Calculated properties

## neutral complex [Ta(CH$_4$N$_2$O)(OH)$_5$] in water, octahedral, singlet, ligand bound by 1 carbonyl O; ligand, in any protonation state: urea
B3LYP-D4/C-PCM with no outer waters results
bond length from Ta to the ligand's carbonyl O: 2.200 Å
shortest bond length from Ta to hydroxide: 1.948 Å
longest bond length from Ta to hydroxide: 2.021 Å